Simulation summary

crystal; case; functional; net spin on the atom (in its Voronoi cell) [electrons]
baddeleyite-type hafnium dioxide; W–La complex (W_Hf–La_Hf), charge -1, spin 1, about C1 symmetry, nucleus: Hf with 7 O at 2.04 to 2.24 Å, 3.38 Å from the atom with the most spin; r²SCAN on HSE06 geometries; 0.008